Calculated properties

We ran r²SCAN+D3 on titanium beryllide (space group I4/mmm, no. 139) and found that its elastic stiffness constant C33 is 326 GPa, its elastic stiffness constant C44 is 146 GPa and its elastic stiffness constant C66 is 130 GPa.